First-principles data

- electron-attachment-induced N2 loss from gas-phase Ni(CO)2(N2) giving Ni(CO)2⁻: PBE0-D3(BJ)//ωB97X-D3(BJ) (remark: not checked against measurements; the double hybrid and the other functionals disagree) thermochemical threshold at 0 K -0.03 eV
- ion-pair production in the gas phase (e + W(OH)4 → W(OH)3⁺ + OH⁻ + e): ωB97M-V//ωB97X-D3(BJ) (remark: not checked against measurements) thermochemical threshold at 0 K 8.96 eV
- ion-pair production in the gas phase (e + ZrHCl → ZrCl⁺ + H⁻ + e): B2GP-PLYP-D3(BJ)//ωB97X-D3(BJ) (remark: not checked against measurements) thermochemical threshold at 0 K 9.03 eV
- gas-phase dissociative ionization e⁻ + SiMe(NMe2)2 → SiMe(NMe2) + NMe2⁺ + 2 e⁻: PBE0-D3(BJ)//ωB97X-D3(BJ) (remark: not checked against measurements; a ground state's spin is unsure; the ion is taken intact, though it has a lower isomer) thermochemical threshold at 0 K 10.96 eV
- gas-phase dissociative ionization e⁻ + WO(OMe) → W(OMe) + O⁺ + 2 e⁻: B2GP-PLYP-D3(BJ)//ωB97X-D3(BJ) (remark: not checked against measurements; a ground state's spin is unsure) thermochemical threshold at 0 K 21.49 eV
- gas-phase dissociative electron attachment e⁻ + RhMeCl → RhCl⁻ + CH3: r²SCAN-D4//ωB97X-D3(BJ) (remark: not checked against measurements) thermochemical threshold at 0 K 0.57 eV
- ion-pair production in the gas phase (e + ZrCl2Br2 → ZrCl2Br⁺ + Br⁻ + e): B2GP-PLYP-D3(BJ)//ωB97X-D3(BJ) (remark: not checked against measurements) thermochemical threshold at 0 K 8.83 eV
- dissociative electron capture by gaseous AlH2(CF3) to give AlH(CF3)⁻ and atomic hydrogen: PBE0-D3(BJ)//ωB97X-D3(BJ) (remark: not checked against measurements) thermochemical threshold at 0 K 1.64 eV
- gas-phase dissociative electron attachment e⁻ + MoCp2(OMe) → MoCp2 + OCH3⁻: r²SCAN-D4//ωB97X-D3(BJ) (remark: not checked against measurements) thermochemical threshold at 0 K 1.28 eV
- the gas-phase ion-pair formation e⁻ + BMe(NMe3) → B(NMe3)⁺ + CH3⁻ + e⁻: B2GP-PLYP-D3(BJ)//ωB97X-D3(BJ) (remark: not checked against measurements) thermochemical threshold at 0 K 8.68 eV
- dissociative electron capture by gaseous H2NO to give NH2⁻ and atomic oxygen: r²SCAN-D4//ωB97X-D3(BJ) (remark: not checked against measurements) thermochemical threshold at 0 K 3.39 eV
- gas-phase dissociative ionization e⁻ + Al(OEt) → Al + OEt⁺ (rearranged) + 2 e⁻: r²SCAN-D4//ωB97X-D3(BJ) (remark: not checked against measurements) thermochemical threshold at 0 K 11.22 eV
- the gas-phase dissociative electron attachment e⁻ + AlH2(CF3) → AlH(CF3) + H⁻: PBE0-D3(BJ)//ωB97X-D3(BJ) (remark: not checked against measurements) thermochemical threshold at 0 K 2.78 eV
- gas-phase DEA channel C2F5CH2OH + e⁻ → C2F5 + CH2OH⁻, parent molecule: 2,2,3,3,3-pentafluoro-1-propanol: PBE0-D3(BJ)//ωB97X-D3(BJ) (remark: not checked against measurements) thermochemical threshold at 0 K 4.12 eV
- gas-phase dissociative ionization e⁻ + AlMe3(SMe2) → AlMe2(SMe2) + CH3⁺ + 2 e⁻: ωB97M-V//ωB97X-D3(BJ) (remark: not checked against measurements) thermochemical threshold at 0 K 13.48 eV
- dissociative electron ionisation of an isolated IrO2 molecule into IrO⁺, atomic oxygen and 2 outgoing electrons: ωB97M-V//ωB97X-D3(BJ) (remark: not checked against measurements; unsure, as CCSD(T) disagrees; includes a large, rough spin-orbit shift) thermochemical threshold at 0 K 14.59 eV
- dissociative electron ionisation of an isolated LaCl2(SH) molecule giving neutral LaCl(SH), Cl⁺ and 2 outgoing electrons: r²SCAN-D4//ωB97X-D3(BJ) (remark: not checked against measurements) thermochemical threshold at 0 K 18.33 eV
- gas-phase dissociative ionization e⁻ + SiMe2(SiMe3) → SiMe(SiMe3) + CH3⁺ + 2 e⁻: B2GP-PLYP-D3(BJ)//ωB97X-D3(BJ) (remark: not checked against measurements) thermochemical threshold at 0 K 12.71 eV
- ion-pair production in the gas phase (e + Si(O)H(OH) → SiH(OH)⁺ + O⁻ + e): r²SCAN-D4//ωB97X-D3(BJ) (remark: not checked against measurements) thermochemical threshold at 0 K 13.44 eV
- dissociative electron ionisation of an isolated SbHF molecule giving neutral SbF, H⁺ and 2 outgoing electrons: ωB97M-V//ωB97X-D3(BJ) (remark: not checked against measurements) thermochemical threshold at 0 K 16.01 eV
- gas-phase dissociative ionization e⁻ + Si(NMe2)2(OMe) → Si(NMe2)2 + OCH3⁺ (rearranged) + 2 e⁻: PBE0-D3(BJ)//ωB97X-D3(BJ) (remark: not checked against measurements) thermochemical threshold at 0 K 10.22 eV
- gas-phase dissociative ionization e⁻ + IrCp(CO)(N2) → IrCp(CO)⁺ + N2 + 2 e⁻: B2GP-PLYP-D3(BJ)//ωB97X-D3(BJ) (remark: not checked against measurements) thermochemical threshold at 0 K 8.54 eV
- gas-phase dissociative ionization e⁻ + Mo(iPrCp)H → MoH + iPrCp⁺ (rearranged) + 2 e⁻: ωB97M-V//ωB97X-D3(BJ) (remark: not checked against measurements; a ground state's spin is unsure) thermochemical threshold at 0 K 10.17 eV
- ion-pair production in the gas phase (e + RuCl2Br2 → RuCl2Br⁺ + Br⁻ + e): CCSD(T)//ωB97X-D3(BJ) (remark: not checked against measurements; some of this molecule's thresholds have a large triples correction; a ground state's spin is unsure) thermochemical threshold at 0 K 8.04 eV